Simulation summary

Within r²SCAN, CaF₂·5H₂O (space group P1, No. 1) is found to have a calculated energy gap of 6.39 eV.
Within r2SCAN+U, NiSnB₂O₆ (space group R-3, No. 148) is found to have a modulus of rigidity (G) of 92.3 GPa and an elastic modulus (E) of 236 GPa.
Within a fit to the RPA's screening (on r2SCAN's bands), BaSiF₆ (space group R-3m, No. 166) is found to have an inverse screening length of 1.51 Å⁻¹.
MoWCaO₇ (space group P1, No. 1) was studied in HSE, where its calculated energy gap equals 3.58 eV.